gas-phase dissociative electron attachment e⁻ + Si(nPr)Cl → Si(nPr)⁻ + Cl by B2GP-PLYP-D3(BJ)//ωB97X-D3(BJ) (remark: not checked against measurements) -> thermochemical threshold at 0 K 3.66 eV